| Formula | System | Functional | Remark | Result |
|---|---|---|---|---|
| amorphous In-Ga mixed oxide with a molar In-to-Ga ratio of 1:5 | O atom (of a hydroxyl; neighbours Ga at 1.87 Å (which has 5 O), Ga at 2.14 Å (5 O); H at 0.971 Å; 0.97 Å from the defect) at interstitial H (charge -1; as a hydroxyl; nearest metals Ga at 2.3 Å, Ga at 2.8 Å, Ga at 2.8 Å, Ga at 2.8 Å and Ga at 3.2 Å) | r2SCAN ΔSCF | a learned potential made the glass; the structure isn't a minimum in HSE06; metals trap two of the electrons, and in HSE06 such forms are almost never as stable as charge +1; without the cell's charged background, about 0.2 eV higher per unit of positive charge | O 1s chemical shift in binding energy, referenced to the average of all O sites in the defect-free film 1.04 eV |
| amorphous In-Zn mixed oxide with a molar In-to-Zn ratio of 2:1 | O atom (of a hydroxyl; neighbours Zn at 1.91 Å (which has 4 O), In at 2.29 Å (6 O); H at 0.974 Å; 0.97 Å from the defect) at an O vacancy holding two H (charge +2; as one H on metal and a hydroxyl; the missing O was bonded to 4 In; nearest metals In at 2.1 Å, In at 2.3 Å, In at 2.3 Å, In at 2.7 Å and Zn at 3.7 Å) | HSE06 ΔSCF on r2SCAN geometries | a learned potential made the glass; without the cell's charged background, about 0.2 eV higher per unit of positive charge | O 1s chemical shift in binding energy, referenced to the average of all O sites in the defect-free film 1.30 eV |
| amorphous In-Zn mixed oxide with a molar In-to-Zn ratio of 1:2 | O atom (neighbours Zn at 1.93 Å (which has 3 O), Zn at 1.96 Å (4 O), Zn at 1.98 Å (4 O), In at 2.25 Å (6 O); 2.52 Å from the defect) at interstitial H (charge -1; as H on metal; nearest metals Zn at 1.9 Å, In at 1.9 Å, Zn at 1.9 Å, Zn at 3.2 Å and Zn at 3.2 Å) | LAK ΔSCF on r2SCAN geometries | not checked against measurements; a learned potential made the glass; usually not the lowest form at this charge; includes a lasting rearrangement of the glass; without the cell's charged background, about 0.2 eV higher per unit of positive charge | O 1s chemical shift in binding energy, referenced to the average of all O sites in the defect-free film -0.08 eV |
| amorphous Al2O3 with 7.2 OH per nm² | O atom (bonded to C and Hf; O-C 1.42 Å, O-Hf 1.94 Å) of intact adsorbed Hf(OtBu)4, coverage 0.45 per nm² | r2SCAN ΔSCF on r2SCAN+rVV10 geometries | not checked against measurements; one small patch, and a learned potential made the glass; the surface is metastable, as it has a lower form; partly dissociated, with a bond stretched by over 18%; a bond of the surface opens | core-level O 1s binding-energy shift (relative to O bonded to C and Hf in gaseous Hf(OtBu)4) -0.21 eV; initial-state part of the O 1s shift (relative to O bonded to C and Hf in gaseous Hf(OtBu)4) 0.47 eV; final-state (screening) part of the O 1s shift (relative to O bonded to C and Hf in gaseous Hf(OtBu)4) -0.68 eV |
| a-InGaZnO (In:Ga:Zn = 1:3:2) | O atom (neighbours Zn at 1.99 Å (which has 4 O), Zn at 2.03 Å (4 O), In at 2.11 Å (5 O), In at 2.12 Å (5 O); 2.42 Å from the defect) at interstitial H (charge -1; as H on metal; nearest metals Zn at 1.8 Å, In at 2.0 Å, Zn at 2.6 Å, Ga at 2.8 Å and Ga at 2.9 Å) | LAK ΔSCF on r2SCAN geometries | not checked against measurements; a learned potential made the glass; usually not the lowest form at this charge; without the cell's charged background, about 0.2 eV higher per unit of positive charge | O 1s chemical shift in binding energy, referenced to the average of all O sites in the defect-free film -0.88 eV |
| HfO2 on Si(001) | O atom (bonded to 3 Hf at 2.04 to 2.07 Å; 2.6 Å from the defect's centre; 3.6 Å into the amorphous HfO2 from the interface) at an O vacancy (charge 0; 5.3 Å into the amorphous HfO2 from the interface) in a stack | HSE06 ΔSCF | atoms' shifts narrowly missed their lab check; one small model of the interface | O 1s XPS peak shift toward higher binding energy from the average position inside the amorphous HfO₂ before the defect is introduced -0.31 eV |
| zircon-type hafnium orthosilicate | defect pair of an yttrium-on-hafnium substitution and interstitial hydrogen (Y_Hf–Hᵢ), charge 0, atom: O with 1 H at 0.99 Å, 1 Si at 1.69 Å, 1 Y at 2.35 Å and 1 Hf at 2.42 Å, 1.0 Å from the defect | HSE06 ΔSCF on r2SCAN geometries | such values missed their lab check | O 1s XPS chemical shift relative to the defect-free host 2.42 eV |
| SiO₂-on-silicon system with (001) substrate orientation | O atom (bonded to 2 Si at 1.59 to 1.65 Å with an angle of 168°; 3.1 Å from the defect's centre; 1.0 Å into the Si from the interface) at a Si dangling bond (backed by three Si, a model of the Pb1 centre) with added O (charge +1; 0.8 Å into the Si from the interface) in a stack | r2SCAN ΔSCF on HSE06 geometries | atoms' shifts narrowly missed their lab check; one small model of the interface; the defect has rebonded away from its first site; a final state kept from drawing electrons into an empty level; includes this model's interface dipole | O 1s XPS peak shift toward higher binding energy from the average position inside the amorphous SiO₂ before the defect is introduced -0.85 eV |
| TMS-silylated amorphous SiO₂ with 2.1 O-SiMe3 and 2.1 OH per nm² | O atom (in C4H13HfO4; bonded to H, C and Hf) of reacted Hf(OMe)4 (turned into C4H13HfO4 (with H from the slab, on O)), surface coverage 0.69 nm⁻² | HSE06 ΔSCF on r2SCAN+rVV10 geometries | not checked against measurements; one small patch, and a learned potential made the glass; the surface is metastable, as it has a lower form; other products may be lower | O 1s core-level shift with respect to O bound to C and Hf in gaseous hafnium tetramethoxide 1.59 eV |
| a-InGaZnO (In:Ga:Zn = 3:2:1) | O atom (of a hydroxyl; neighbours Ga at 2.10 Å (which has 5 O), In at 2.14 Å (5 O), In at 2.33 Å (6 O); H at 0.973 Å; 0.97 Å from the defect) at interstitial H (charge -1; as a hydroxyl; nearest metals Ga at 2.6 Å, In at 2.7 Å, In at 2.8 Å, In at 3.0 Å and In at 3.4 Å) | r2SCAN ΔSCF | a learned potential made the glass; it may ionize in a larger cell; metals trap two of the electrons, and in HSE06 such forms are almost never as stable as charge +1; without the cell's charged background, about 0.2 eV higher per unit of positive charge | O 1s chemical shift in binding energy, referenced to the average of all O sites in the defect-free film 1.56 eV |
| a-InGaZnO (In:Ga:Zn = 2:1:3) | O atom (neighbours Zn at 1.96 Å (which has 5 O), Zn at 2.06 Å (4 O), In at 2.17 Å (5 O), In at 2.31 Å (5 O)), defect-free, melt-quenched sample 7 | r2SCAN ΔSCF | not checked against measurements; a learned potential made the glass | O 1s chemical shift in binding energy, referenced to the average of all O sites in the defect-free film 0.17 eV |
| hexagonal La₂O₃ with a bare (0001) surface | O atom (bonded to C, and to La of the surface; one of 3 alike) of intact adsorbed Mo(CO)6, surface coverage 0.83 nm⁻² | PBEsol ΔSCF on r2SCAN+rVV10 geometries | its lab check passed, but had no case like this; the substrate's O line converged slowly; a bond of the surface opens; a little less sure, as it converged slowly | binding energy offset of the oxygen 1s photoemission peak from the substrate's own peak 4.13 eV |